Computed values

Sb2S3 (C2/m), Sb on S's site, site 4i at 0.43 0 0.15 | r²SCAN+rVV10 with HSE06 band edges | zero-phonon energy for hole capture at a centre of charge -1 1.11 eV | relaxation energy for hole capture in charge state -1 0.17 eV | free-to-bound emission peak (radiative hole capture, initial q = -1) 0.94 eV | luminescence band width at 300 K for capture of a hole by the defect with charge -1 0.22 eV